crystal & space group & system & method & calculated band gap [eV] & experimental value \\
\hline
vanadium(III) oxychloride & - & two-dimensional structure & r2SCAN+rVV10 & 0.23 & - \\
monoclinic Y$_{5}$InN$_{6}$ & C2/m, no. 12 & at the lattice parameters of Sc$_{5}$InN$_{6}$ & PBEsol & 0.20 & - \\
Bi2SbGaTe6 & Cm & -0.75% biaxial strain in the (100) plane & LDA & 0.00 & - \\
tetragonal Ni$_{9}$Al$_{3}$C & P4/mmm, no. 123 & 9 GPa & PBE & 0.00 & - \\
tetragonal Pb$_{2}$TaSnO$_{6}$ & P4/mmm, no. 123 & at the lattice parameters of Ca$_{2}$TaSnO$_{6}$ & LDA & 0.00 & - \\
cubic NbCoPb & F$\bar{4}$3m, no. 216 & biaxially strained by +1.5% in the (110) plane & GW (G₀W₀@PBE) & 0.86 & - \\
matlockite-type bismuth oxybromide & - & - & r2SCAN+D3(BJ) & 2.52 & band gap = 2.75 eV (indirect) \\
orthorhombic Sn$_{2}$GeSi$_{5}$ & Cmm2, no. 35 & - & HSEsol & 0.65 & - \\